Simulation summary

* α-quartz SiO2 (P3221), +1% biaxial strain in the (0001) plane: non-SCC DFTB (tight binding) strain energy E_s 0.569 meV atom⁻¹, mean in-plane stress σ_∥ (positive = tensile) 0.730 GPa
* Ba2InO3F (P4/nmm), ε_biax = +2% in the (001) plane: WC strain energy E_s 6.749 meV atom⁻¹, mean in-plane stress σ_∥ (positive = tensile) 3.114 GPa
* dihafnium sulfide (P63/mmc), ε_biax = -0.75% in the (0001) plane: HSE06 hybrid DFT strain energy E_s 1.761 meV atom⁻¹, mean in-plane stress σ_∥ (positive = tensile) -1.980 GPa
* ZrO2 (P42/nmc), +1.5% shear strain between [100] and [001]: PET-OMat-S+D3(BJ) (machine-learned potential) strain energy E_s 0.234 meV atom⁻¹, shear stress σ_s 0.467 GPa
* wurtzite ZnSe (P63mc), +3.6% shear strain between [11-20] and [1-100]: BLYP strain energy E_s 2.532 meV atom⁻¹, shear stress σ_s 0.903 GPa
* wurtzite gallium nitride, ε = +2.4% along [1-100], all other strain components zero: Tersoff (force field) strain energy E_s 6.953 meV atom⁻¹, uniaxial stress σ (positive in tension) 8.047 GPa
* Ba4BiAsO8 (Cmmm), uniaxial [100] strain of -1.5%: r2SCAN meta-GGA strain energy E_s 1.595 meV atom⁻¹, uniaxial stress σ (positive in tension) -2.053 GPa
* Mg2Hg2ZnS5 (R3m), ε_biax = -0.75% in the (11-20) plane: r2SCAN+rVV10 strain energy E_s 0.761 meV atom⁻¹, mean in-plane stress σ_∥ (positive = tensile) -0.702 GPa